| compound | symmetry | system | functional | remark | result |
|---|---|---|---|---|---|
| CaF5Pd | Immm | - | DFT-LDA | doubtful: it includes the strain energy of another functional's geometry | formation energy -2.63 eV/atom |
| AlAuO2 | Pna21 | lattice fixed to that of AgAlO2 | LAK | - | mean electron effective mass 0.73 m_e |